DFT results

Q: What does harmonic transition-state theory on optB88-vdW//rev-vdW-DF2 give for the elementary step CCHCHCO* + * → CCHCHC* + O* on Rh(211) (remark: the same calculation in rev-vdW-DF2 missed its lab check on barriers)?
A: The log10 of the forward rate constant in s⁻¹ at 200 °C is 1.6, the log10 of the forward rate constant in s⁻¹ at 300 °C is 3.5, the log10 of the forward rate constant in s⁻¹ at 400 °C is 4.9 and the lg(k_rev/s⁻¹) at 300 °C, site-normalised, unit coverages is 2.2.

Q: What does harmonic transition-state theory on r2SCAN+rVV10//rev-vdW-DF2 give for the reaction AlCpI* → Al(Cp)* + I* on Al-terminated Al3Ta(110) (remark: the same calculation in rev-vdW-DF2 missed its lab check on barriers)?
A: The log10 of the forward rate constant in s⁻¹ at 200 °C is 10.0, the log10 of the forward rate constant in s⁻¹ at 300 °C is 10.5, the log10 of the forward rate constant in s⁻¹ at 400 °C is 10.8 and the lg(k_rev/s⁻¹) at 300 °C, site-normalised, unit coverages is 12.8.

Task: estimate the harmonic transition-state theory on rev-vdW-DF2 result for SiCl2F2_ad → SiCl2F_ad + F_ad on TiSi2(021) (C49 phase, Si termination, axes b > c > a) (remark: this method missed its lab check on barriers).
Answer: log10 of the forward rate constant in s⁻¹ at 200 °C 3.3, log10 of the forward rate constant in s⁻¹ at 300 °C 4.8, log10 of the forward rate constant in s⁻¹ at 400 °C 5.9, lg(k_rev/s⁻¹) at 300 °C, site-normalised, unit coverages 0.4 and log10 of the reactive uptake coefficient per gas-surface collision at T = 300 °C -9.1

Task: estimate the harmonic transition-state theory on RPBE//rev-vdW-DF2 result for the reaction Mo((CH3)3CN)(N(CH3)2)2* → Mo(N(CH3)2)2* + (CH3)3CN* on Mo(321).
Answer: log10 of the forward rate constant in s⁻¹ at 200 °C 9.9, log10 of the forward rate constant in s⁻¹ at 300 °C 10.4, log10 of the forward rate constant in s⁻¹ at 400 °C 10.7 and lg(k_rev/s⁻¹) at 300 °C, site-normalised, unit coverages -0.6

Task: estimate the harmonic transition-state theory on optB88-vdW//rev-vdW-DF2 result for the splitting of adsorbed C2H4 into adsorbed CH2CH and one hydrogen adatom on the silicon-terminated (10-11) plane of hexagonal MoSi2 (remark: the same calculation in rev-vdW-DF2 missed its lab check on barriers).
Answer: log10 of the forward rate constant in s⁻¹ at 200 °C 5.6, log10 of the forward rate constant in s⁻¹ at 300 °C 6.8, log10 of the forward rate constant in s⁻¹ at 400 °C 7.7, lg(k_rev/s⁻¹) at 300 °C, site-normalised, unit coverages 7.1 and log10 of the reactive uptake coefficient per gas-surface collision at T = 300 °C 0.0

Task: estimate the harmonic transition-state theory on rev-vdW-DF2 result for dissociation of adsorbed SiClF3 into SiF3* and Cl* on Si-terminated CoSi2(111) (remark: this method missed its lab check on barriers).
Answer: log10 of the forward rate constant in s⁻¹ at 200 °C 2.1, log10 of the forward rate constant in s⁻¹ at 300 °C 3.8, log10 of the forward rate constant in s⁻¹ at 400 °C 5.1, lg(k_rev/s⁻¹) at 300 °C, site-normalised, unit coverages -2.3 and log10 of the reactive uptake coefficient per gas-surface collision at T = 300 °C -9.9

Task: estimate the harmonic transition-state theory on optB88-vdW//rev-vdW-DF2 result for the reaction SiF2I* → SiF2* + I* on Ru/Si-terminated CsCl-type RuSi(110) (remark: the same calculation in rev-vdW-DF2 missed its lab check on barriers).
Answer: log10 of the forward rate constant in s⁻¹ at 200 °C 10.0, log10 of the forward rate constant in s⁻¹ at 300 °C 10.5, log10 of the forward rate constant in s⁻¹ at 400 °C 10.8 and lg(k_rev/s⁻¹) at 300 °C, site-normalised, unit coverages 9.8

Task: estimate the harmonic transition-state theory on RPBE//rev-vdW-DF2 result for dissociation of adsorbed SiH3OC(CH3)(CHC(CH3)(O)) into adsorbed SiH2OC(CH3)(CHC(CH3)(O)) and an adsorbed H atom on the (111) surface of Cu (remark: a lower, chelated state may have been missed; it probably has a faster way to split; the reactant is unbound in this method, so this means little).
Answer: log10 of the forward rate constant in s⁻¹ at 200 °C 11.8, log10 of the forward rate constant in s⁻¹ at 300 °C 11.8 and log10 of the forward rate constant in s⁻¹ at 400 °C 11.9

Task: estimate the harmonic transition-state theory on rev-vdW-DF2 result for the formation of RuO* and chd* from RuO(chd)* on the Ru(0001) facet (chd: 1,3-cyclohexadiene) (remark: this method missed its lab check on barriers; the barrier may be far too high, as the path may not begin at the reactant's lowest pose; only an estimate, as no saddle converged).
Answer: log10 of the forward rate constant in s⁻¹ at 200 °C -2.6, log10 of the forward rate constant in s⁻¹ at 300 °C 0.3, log10 of the forward rate constant in s⁻¹ at 400 °C 2.4 and lg(k_rev/s⁻¹) at 300 °C, site-normalised, unit coverages 0.8

Task: estimate the harmonic transition-state theory on r2SCAN+rVV10//rev-vdW-DF2 result for the elementary step NH2* + * → NH* + H* on Ir(111) (remark: the same calculation in rev-vdW-DF2 missed its lab check on barriers).
Answer: log10 of the forward rate constant in s⁻¹ at 200 °C 3.7, log10 of the forward rate constant in s⁻¹ at 300 °C 5.4, log10 of the forward rate constant in s⁻¹ at 400 °C 6.6 and lg(k_rev/s⁻¹) at 300 °C, site-normalised, unit coverages 1.9

Task: estimate the harmonic transition-state theory on optB88-vdW//rev-vdW-DF2 result for the dissociation of adsorbed Ni(CO)2 into adsorbed Ni(CO) and CO on the Si-terminated NiSi2(111) surface (remark: the same calculation in rev-vdW-DF2 missed its lab check on barriers).
Answer: log10 of the forward rate constant in s⁻¹ at 200 °C 4.1, log10 of the forward rate constant in s⁻¹ at 300 °C 5.5, log10 of the forward rate constant in s⁻¹ at 400 °C 6.5 and lg(k_rev/s⁻¹) at 300 °C, site-normalised, unit coverages 9.7

Q: What does harmonic transition-state theory on r2SCAN+rVV10//rev-vdW-DF2 give for CH3N* → CH2N* + H* on Al/Ni-terminated NiAl(110) (remark: the same calculation in rev-vdW-DF2 missed its lab check on barriers)?
A: The log10 of the forward rate constant in s⁻¹ at 200 °C is 4.2, the log10 of the forward rate constant in s⁻¹ at 300 °C is 5.7, the log10 of the forward rate constant in s⁻¹ at 400 °C is 6.8 and the lg(k_rev/s⁻¹) at 300 °C, site-normalised, unit coverages is 7.0.

Task: estimate the harmonic transition-state theory on optB88-vdW//rev-vdW-DF2 result for the surface reaction RhF(ads) + H(ads) → Rh(ads) + HF(ads) on RhAl(110), Al/Rh-terminated (remark: the same calculation in rev-vdW-DF2 missed its lab check on barriers; the saddle is only one stage's, and another may be higher; DFT didn't follow the whole path).
Answer: 200 °C forward rate constant per site at unit coverages, log10(k/s⁻¹) 6.4, 300 °C forward rate constant per site at unit coverages, log10(k/s⁻¹) 7.5, 400 °C forward rate constant per site at unit coverages, log10(k/s⁻¹) 8.3 and lg(k_rev/s⁻¹) at 300 °C, site-normalised, unit coverages 11.3

Q: What does harmonic transition-state theory on optB88-vdW//rev-vdW-DF2 give for the elementary step CH3CO* + O* → CH2CO* + OH* on Co(0001) (remark: the same calculation in rev-vdW-DF2 missed its lab check on barriers)?
A: The 200 °C forward rate constant per site at unit coverages, log10(k/s⁻¹) is 1.0, the 300 °C forward rate constant per site at unit coverages, log10(k/s⁻¹) is 3.1, the 400 °C forward rate constant per site at unit coverages, log10(k/s⁻¹) is 4.5 and the lg(k_rev/s⁻¹) at 300 °C, site-normalised, unit coverages is 7.4.

Task: estimate the harmonic transition-state theory on RPBE//rev-vdW-DF2 result for ScCl3* → ScCl2* + Cl* on Al/Sc-terminated Al3Sc(111).
Answer: log10 of the forward rate constant in s⁻¹ at 200 °C 5.2, log10 of the forward rate constant in s⁻¹ at 300 °C 6.5, log10 of the forward rate constant in s⁻¹ at 400 °C 7.5, lg(k_rev/s⁻¹) at 300 °C, site-normalised, unit coverages 12.2 and log10 of the reactive uptake coefficient per gas-surface collision at T = 300 °C 0.0

Q: What does harmonic transition-state theory on rev-vdW-DF2 give for dissociation of adsorbed Al(CH3)ClI into Al(CH3)I* and Cl* on Al-terminated Al3Ti(110) (remark: this method missed its lab check on barriers)?
A: The log10 of the forward rate constant in s⁻¹ at 200 °C is 10.6, the log10 of the forward rate constant in s⁻¹ at 300 °C is 11.0, the log10 of the forward rate constant in s⁻¹ at 400 °C is 11.3, the lg(k_rev/s⁻¹) at 300 °C, site-normalised, unit coverages is 12.4 and the log10 of the reactive uptake coefficient per gas-surface collision at T = 300 °C is 0.0.